Simulation summary

Calculations on a neutral B interstitial defect in LaRhNiSnAs (space group #129) (30-atom cell, from the pure elements) with GGA-PBEsol yield a formation energy of 1.30 eV.